Calculated properties

At the GGA-PBEsol level, the (11-20) surface of Cd4Se3Te (R3m) (4.4 Å film) shows an electron affinity (EA) of 3.72 eV. At the HSE12s level, a Pd<sub>2</sub>TeSe<sub>6</sub>(11-20) slab (P-31m) (13.4 Å thick film) shows an electron affinity (EA) of 4.85 eV. According to r²SCAN+D3(BJ)-ATM, the (010) surface of MgCdZn2Se4 (Cm) (10.3 Å film) has an electron affinity (EA) of 3.77 eV. According to r²SCAN, a Ba<sub>2</sub>GeO<sub>2</sub>Te<sub>2</sub>(010) slab (P2<sub>1</sub>/m) (15.9 Å thick film) has an electron affinity (EA) of 3.43 eV. At the rVV10 level, a two-dimensional structure of TiVPtSe<sub>6</sub> (Cm) (2L) shows an electron affinity (EA) of 5.27 eV. According to TM, an alpha-tellurium(IV) oxide(101) slab (12.2 Å thick film) has an electron affinity (EA) of 3.46 eV. At the LDA level, a (111) film of Cs2MnBr6 (about 12 Å thick (on the ordered crystal's own axes), with Rb for the outermost Cs) shows an electron affinity (EA) of 5.25 eV. According to PBEsol+D3(BJ), a sheet of In2Ga6Se7S (Cm) (2 layers) (remark: doubtful) has an electron affinity (EA) of 3.93 eV. According to HISS, a two-dimensional structure of YPSe<sub>4</sub> (P-1) (2L) has an electron affinity (EA) of 4.28 eV. At the BEEF-vdW level, a PbCdSnTe<sub>3</sub>(010) slab (Imm2) (9.4 Å thick film) shows an electron affinity (EA) of 4.35 eV. According to r²SCAN, the (0001) surface of Li2ZnSi (P63/mmc) (4.1 Å film) has an electron affinity (EA) of 1.69 eV. At the HISS level, the (001) surface of NaCuZrTe3 (Pnma) (16.3 Å film) shows an electron affinity (EA) of 4.16 eV. According to HSE06, the (11-20) surface of PbSnSe2 (R-3m) (8.5 Å film) has an electron affinity (EA) of 3.44 eV. According to LDA, the (010) surface of In2B2PAs3 (Cm) (5.6 Å film) has an electron affinity (EA) of 4.96 eV. According to GGA-PBEsol, the (11-20) surface of V2SnO6 (P-31m) (4.9 Å film) has an electron affinity (EA) of 5.34 eV. At the r²SCAN level, a CdGa<sub>2</sub>HfO<sub>6</sub>(10-10) slab (P-3m1) (11.9 Å thick film) shows an electron affinity (EA) of 4.05 eV.